Simulation summary

Formula; Symmetry; System; Theory; Result
CaMn2PAs; P3m1; P = 4 GPa; DFT (PBE); volume 18.3 Å³ per atom
ordered GaAs0.8Sb0.2; I-4m2; -; PET-OMAD-S (machine-learned potential); lowest optical phonon at the zone centre (negative if imaginary) 51.68 cm⁻¹
BaSrZr2O6; P4/mmm; -; DFT (PBEsol); energy relative to the Fm-3m structure -2.68 meV/atom
Zr3V2S2Se8; P3m1; -; PBE+D3(BJ); volume 21.5 Å³ per atom